Nb3S5 (space group P1) was studied in r2SCAN+SOC (remark: The undoped crystal's own electrons and holes change the coefficient by 10 μV/K or more up to 10²⁰ per cm³ at 300 K, up to 10²⁰ at 600 K and up to 10²¹ at 900 K, and the second set's often at heavier doping and lower temperature too. Those values hang on the overlap, and on giving electrons and holes the same relaxation time. r2SCAN can close a real gap. HSE06 gives these bands no gap), where its undoped σ/τ along the least conducting axis at 300 K equals 3.7 ×10¹⁸ per Ω m s, its undoped σ/τ along the least conducting axis at 600 K equals 5.7 ×10¹⁸ per Ω m s and its undoped σ/τ along the least conducting axis at 900 K equals 7.3 ×10¹⁸ per Ω m s. tin(IV) pyrophosphate (SnP₂O₇) (space group P1̄) was studied in HSE06 hybrid DFT, where its electronic dielectric constant equals 2.53, its n equals 1.59, its Δn equals 0.016, its optical reflectivity at photon energies below Eg equals 0.052 and its αe equals 10.9 Å³ per formula unit. Within r2SCAN+rVV10, CrSbSe4 (space group C2/m) is found to have a mean Cr on-site force constant of 162 N/m, a mean Sb on-site force constant of 162 N/m and a mean Se on-site force constant of 108 N/m. Electrons in Ca2ZnBi2 (space group Cmc21) was studied in HSE06+SOC, where its max. power factor/τ (T = 300 K) equals 2.9 ×10¹⁰ W/(m K² s), its max. power factor/τ (T = 600 K) equals 10 ×10¹⁰ W/(m K² s) and its max. power factor/τ (T = 900 K) equals 20 ×10¹⁰ W/(m K² s).